According to r2SCAN, LaFeSi (space group P4/nmm) has a ΔE for the lowest-energy site swap of two unlike atoms of 2.20 eV. According to HSE06, Ga2BeLa2O7 (space group #113) has a calculated direct band gap of 5.53 eV, a calculated band-gap energy (incl. SOC) of 5.50 eV, a ρ of 5.63 g/cc and an E_compound − E_competing phases of 35 meV per atom. According to r2SCAN+rVV10, the (001) surface of CeSb2 (space group #64) has a work function of 4.7 eV. According to HSEsol, SnAl7Ag8Te16 (space group #82) has a mean atomic volume of 30 Å^3/atom. According to LDA, the (10-17) surface of HfSc4N4 (space group #166) has a surface energy γ of 1.8 J m⁻². According to HSE06, Rb4OI2 (space group #139) has a calculated band-gap energy of 2.0 eV. According to RPBE, the (10-11) surface of InAgPu (space group #187) has a RPBE ΔE_ads(*N) of -0.49 eV. At the r2SCAN for the defects, against the other code's G0W0 band edges level, Mg4Sb2O9 (space group #165) shows a Fermi-level limit for hole doping measured upward from the one-shot GW valence band top of 2.45 eV and an E_CBM(G0W0) − E_F at the n-type doping limit of 0.43 eV.